Calculated properties

AsSe2 (space group P21, no. 4) / r2SCAN+rVV10 / hole mass (along [101]) 0.81 m_e / hole mass (along b) 0.96 m_e / hole mass (at 6° from [10−1]) 1.8 m_e
KBaPdH3 (space group P63/mmc, no. 194) / r2SCAN / hole mass (in the ab plane) 1.0 m_e / hole mass (along c) 0.90 m_e